Calculated properties

GaP/GaAs grown on AlAs0.5P0.5(001) | HSE06 with spin–orbit coupling | conduction-band edge of GaAs above that of GaP 0.000 eV | valence-band edge of GaP above that of GaAs -0.459 eV | calculated band gap of GaP 1.849 eV | calculated band gap of GaAs 1.390 eV
Fm-3m CaS(100) on C2/m Sb2AsS2(20-1) | r2SCAN+rVV10 with HSE06 band edges | valence-band edge of CaS above that of Sb2AsS2 -1.40 eV | conduction-band edge of CaS above that of Sb2AsS2 1.39 eV
amorphous Hf0.9Y0.1O1.95 on GaN | r2SCAN with hybrid band edges (remark: a learned potential made the glass) | valence band offset (hole barrier) 1.116 eV
SrxPb1−xSnO3 (x = 0.5)/SrSnO3 grown on Sr0.5Pb0.5SnO3(001) | a dielectric-dependent hybrid with spin–orbit coupling (remark: this method failed a lab check: barrier for electrons) | conduction-band edge of SrSnO3 above that of Sr0.5Pb0.5SnO3 -0.128 eV
PbHfO3/BiInO3 grown on BaSnO3(001) | a dielectric-dependent hybrid with spin–orbit coupling (remark: this method failed a lab check: barrier for electrons) | conduction-band edge of BiInO3 above that of PbHfO3 -0.011 eV
tetragonal Zr3Ge(110) on a trigonal Si3N4(10-10) substrate | r2SCAN+rVV10 | shortest interatomic distance across the interface 2.18 Å | potential step due to the interface dipole -1.61 eV
Fm-3m Ir(110) on Pnma GeSe(100) | r2SCAN+rVV10 with HSE06 band edges (remark: this method failed a lab check: a barrier's change between two metals on one substrate) | n-type Schottky barrier height 0.56 eV | p-type Schottky barrier height 0.77 eV
trigonal SiTe2(0001) on an α-Al(111) substrate | r2SCAN+rVV10 | work of separation 0.82 J/m2 | shortest interatomic distance across the interface 2.71 Å | contact potential difference 0.83 eV